First-principles data

Cs2SnBr2Cl4 [I4/mmm, no. 139] was studied in DFT (r2SCAN) (remark: doubtful: the cell and its end members may not have kept one structure), where its mixing energy relative to Cs2SnCl6 and Cs2SnBr6 in the Fm-3m structure equals 3.671 meV atom⁻¹. Cs2SnBr4Cl2 [I4/mmm, no. 139] was studied in DFT (LDA) (remark: doubtful: it includes the strain energy of another functional's geometry), where its mixing energy relative to Cs2SnCl6 and Cs2SnBr6 in the Fm-3m structure equals 4.463 meV atom⁻¹.